First-principles data

Au2 Se4 Si1 Zn1 (I-4) by HSE06 => calculated direct band gap 0.838 eV